DFT results

DFT-r2SCAN predicts that V on Si's site at the Si core of the 30° Shockley partial in SiC (F-43m) (Burgers vector 1/6⟨112⟩, line along ⟨110⟩, glide plane (111), core structure: glide set, with its core atoms paired along the line, one defect per 12.3 Å of line) (remark: this method missed its lab check in Si) has a defect–dislocation binding energy at EF = EV + 0.49 eV, positive for attraction of 0.46 eV and a defect–dislocation binding energy at EF = EV + 1.72 eV, positive for attraction of 0.66 eV. HSE06 on r2SCAN geometries predicts that Mn on Ga's site at the Ga core of the Lomer edge dislocation in GaAs (F-43m) (Burgers vector 1/2⟨110⟩, line along ⟨110⟩, glide plane (001), core structure: 5/7 ring, one defect per 16.0 Å of line) (remark: the same calculation in r2SCAN missed its lab check in Si; may be much too strong, as the cell's other dislocations add to the shear; includes the potential of a charged line, which depends on the cell; the crystal between the cell's cores is strongly sheared) has a defect–dislocation binding energy at EF = EV + 0.28 eV, positive for attraction of 0.41 eV and a defect–dislocation binding energy at EF = EV + 0.69 eV, positive for attraction of 0.32 eV. DFT-r2SCAN gives F substituting for N at a c-type threading screw dislocation (TSD) in GaN (P6₃mc) (Burgers vector [0001], line along [0001], lowest core structure found, one defect per 10.4 Å of line) (remark: this method missed its lab check in Si) a defect–dislocation binding energy at EF = EV + 1.02 eV, positive for attraction of 2.31 eV and a defect–dislocation binding energy at EF = EV + 2.25 eV, positive for attraction of 4.38 eV. DFT-r2SCAN predicts that undissociated screw dislocation with interstitial W at its core, in Si (Fd-3m) (Burgers vector 1/2⟨110⟩, line along ⟨110⟩, core structure: glide set, reconstructed with a double period, one defect per 15.4 Å of line) (remark: this method missed its lab check) has a defect–dislocation binding energy at EF = EV + 0.21 eV, positive for attraction of 0.92 eV and a defect–dislocation binding energy at EF = EV + 0.57 eV, positive for attraction of 0.92 eV. dielectric-dependent r2SCAN hybrid on r2SCAN geometries gives C_In substitutional defect at a 90° Shockley partial with P core in InP (F-43m) (Burgers vector 1/6⟨112⟩, line along ⟨110⟩, glide plane (111), core structure: glide set, with the double-period reconstruction, one defect per 16.7 Å of line) (remark: the same calculation in r2SCAN missed its lab check in Si) a defect–dislocation interaction energy at EF = Eg/2 above the VBM, attraction counted as positive, charge 0 at the core and +1 in bulk of 1.01 eV. DFT-r2SCAN gives interstitial Cu at the P-core 90° Lomer dislocation in GaP (F-43m) (Burgers vector 1/2⟨110⟩, line along ⟨110⟩, glide plane (001), core structure: 5/7 ring, one defect per 15.4 Å of line) (remark: this method missed its lab check in Si; may be much too strong, as the cell's other dislocations add to the shear; includes the potential of a charged line, which depends on the cell; the crystal between the cell's cores is strongly sheared) a defect–dislocation binding energy at EF = EV + 0.34 eV, positive for attraction of 0.11 eV and a defect–dislocation binding energy at EF = EV + 1.14 eV, positive for attraction of 1.13 eV. DFT-PBEsol gives V on Ta's site at the ⟨100⟩ edge dislocation in Ta (Im-3m) (Burgers vector ⟨100⟩, line along ⟨011⟩, glide plane (011), one defect per 9.3 Å of line) (remark: the same calculation in r2SCAN missed its lab check) a dislocation binding energy Eb (Eb > 0 means attraction) of 1.01 eV.